DFT results

Ba2SiAs3 (Cmce)
functional: r²SCAN+rVV10
volume: 29.6 Å³ per atom

tetragonal Mg3PdPt12 (P4/mmm)
functional: r²SCAN
states at Fermi level with spin-orbit coupling: 0.84 per eV per atom

rhombohedral Mg2InN (R-3m)
functional: r²SCAN
quadrupole coupling size (In): 154 MHz
highest NQR line (In): 25.6 MHz
field gradient Vzz (N): 2.69 ×10²¹ V/m²
field gradient's asymmetry (N): 0.00
quadrupole coupling size (N): 1.33 MHz
highest NQR line (N): 0.998 MHz

monoclinic Pb2BiFeO6 (C2/m)
functional: r²SCAN+U
field gradient Vzz (Fe): -1.34 ×10²¹ V/m²
field gradient's asymmetry (Fe): 0.58